Simulation summary

AgHg₂GaF₈ (space group C2/m); r2SCAN meta-GGA; mean Bader effective charge QB of Ag 0.82 e; mean Bader effective charge QB of Hg 1.36 e; mean Bader effective charge QB of Ga 2.20 e; mean Bader effective charge QB of F -0.72 e
Nb2RuSi2 (space group C2/m); r2SCAN meta-GGA; mean Bader effective charge QB of Nb 1.09 e; mean Bader effective charge QB of Ru -1.34 e; mean Bader effective charge QB of Si -0.42 e
Sr₃Cu₁₁ (space group Immm); r2SCAN meta-GGA; mean Bader effective charge QB of Sr 1.34 e; mean Bader effective charge QB of Cu -0.37 e
C8H5F6NO4S2 (space group Fdd2); r2SCAN+rVV10; mean Bader effective charge QB of C 0.51 e; mean Bader effective charge QB of H 0.09 e; mean Bader effective charge QB of O -1.33 e; mean Bader effective charge QB of N -1.47 e; mean Bader effective charge QB of S 3.14 e; mean Bader effective charge QB of F -0.66 e
V₃Ni₄Ga₂ (space group P3̄m1); r2SCAN meta-GGA; mean Bader effective charge QB of V 0.89 e; mean Bader effective charge QB of Ni -0.63 e; mean Bader effective charge QB of Ga -0.08 e
Ba₆Si₂Sb (space group Immm); r2SCAN meta-GGA; mean Bader effective charge QB of Ba 0.91 e; mean Bader effective charge QB of Si -1.63 e; mean Bader effective charge QB of Sb -1.98 e
BaAu₄Sb₄ (space group P4₂/n); r2SCAN+rVV10; mean Bader effective charge QB of Ba 1.37 e; mean Bader effective charge QB of Au -0.58 e; mean Bader effective charge QB of Sb 0.24 e
YRuIn₂ (space group Cmcm); r2SCAN meta-GGA; mean Bader effective charge QB of Y 1.63 e; mean Bader effective charge QB of Ru -1.33 e; mean Bader effective charge QB of In -0.15 e
Rb2Ti(IO3)6 (space group R-3); r2SCAN meta-GGA; mean Bader effective charge QB of Rb 0.90 e; mean Bader effective charge QB of Ti 2.41 e; mean Bader effective charge QB of I 2.72 e; mean Bader effective charge QB of O -1.14 e
TlCeCdTe₃ (space group Cmcm); r2SCAN+rVV10; mean Bader effective charge QB of Tl 0.53 e; mean Bader effective charge QB of Ce 1.68 e; mean Bader effective charge QB of Cd 0.44 e; mean Bader effective charge QB of Te -0.89 e
CuNiInF₆ (space group P3̄1c); r2SCAN+U; mean Bader effective charge QB of Cu 0.91 e; mean Bader effective charge QB of Ni 1.46 e; mean Bader effective charge QB of In 2.16 e; mean Bader effective charge QB of F -0.75 e
Ca2CuZn2P3 (space group P63/mmc); r2SCAN meta-GGA; mean Bader effective charge QB of Ca 1.44 e; mean Bader effective charge QB of Cu -0.08 e; mean Bader effective charge QB of Zn 0.63 e; mean Bader effective charge QB of P -1.36 e